Simulation summary

r2SCAN predicts that a near-interface Ga vacancy, Si3N4 on the polar faces of Al0.25Ga0.75N (3.2 Å into the Al0.25Ga0.75N from interface 1, the metal face, (0001), of Al0.25Ga0.75N against Si3N4, site bonded to 4 N) (remark: one site in one model; the defect moves or rebonds away from this site; the same calculation in HSE06 missed its lab check) has an E(+3/0) − EV, with EV of Al0.25Ga0.75N of 0.25 eV.